Simulation summary

When TaZrHfSe₆ [P3m1, trigonal] is calculated with r2SCAN+rVV10 (remark: doubtful: it includes the strain energy of another functional's geometry), the formation energy is -1.32 eV per atom.